DFT results

gaseous SnMe3(OAc)⁻, doublet, rearranged, anion of: (acetato)trimethyltin; ωB97X-D3(BJ) (remark: the ion is at best metastable); Hirshfeld charge on the Sn atom: 0.34 e; Hirshfeld spin population on the Sn atom: 0.59